Simulation summary

We ran rev-vdW-DF2 on an isolated sheet of CaTlSCl (remark: doubtful) and found that its E_vac − E_CBM is 4.31 eV. We ran DFT-PBEsol on orthorhombic La2VWN4 (space group #47) ((3+3) SL) and found that its bulk modulus is 193 GPa. When BaSrLa2N2O2 (space group R3m) (1 + 1 superlattice) is calculated with hybrid DFT (HSE06), the E_form is -2.03 eV atom⁻¹. When CuAgAs2S2 (space group Pmc21) (1 + 1 superlattice) is calculated with DFT-PBEsol, the E_form is -0.11 eV atom⁻¹. When monoclinic Rb2Al2BiAsH2 (space group #6) ((1+1) SL) is calculated with TASK (remark: doubtful), the harmonic average of the effective mass of holes over crystal directions is 0.286 m_e. When CsKAgF5 (space group Pmmm) (1 + 1 superlattice) is calculated with DFT (r2SCAN), the ρ is 3.902 g/cc, the average nearest-neighbor distance is 2.280 Å, the a-axis lattice constant is 4.351 Å, the lattice constant b is 5.741 Å, the c lattice constant is 6.386 Å and the average bond length from Cs to its 10 closest atoms is 3.171 Å. We ran DFT (LDA) on tetragonal CaCoRuSiGe (space group #99) ((1+1) SL) and found that its DOS within ~0.4 eV of EF is 0.688 states/eV per atom. When ZrTiPt2Si4 (space group Amm2) (1 + 1 superlattice) is calculated with HSEsol, the calculated bandgap energy is 0.00 eV.